Calculated properties

compound	case	theory	remark	electron energy at which the ionization cross section peaks [eV]
gaseous Mg(OH)(Me-amd)	name: (N,N'-dimethylacetamidinato)(hydroxo)magnesium	binary-encounter-Bethe (BEB) theory on Hartree-Fock orbitals with an ωB97M-V threshold	not checked against measurements	78
gaseous TeEtCl	name: chloro(ethyl)tellurium	binary-encounter-Bethe (BEB) theory on G0W0 levels//ωB97X-D3(BJ)	not checked against measurements	62